Ir3TmB4 (#176) by DFT (PBE) (remark: 4f moments left out) -> net magnetic moment 0.00 μB per atom
TiFe2Sr3O9 (#123) by DFT (r2SCAN) (remark: the magnetic order is undecided) -> net magnetic moment 0.53 μB per atom
stibioclaudetite (SbAsO3) by r2SCAN+rVV10 -> net magnetic moment 0.00 μB per atom
Cs2CuMnS4 (I-4) by DFT (PBE) -> net magnetic moment 0.25 μB per atom